Computed values

At the HSE level, NiIn2 (I4/mcm) shows an average volume per atom of 18.6 Å^3/atom.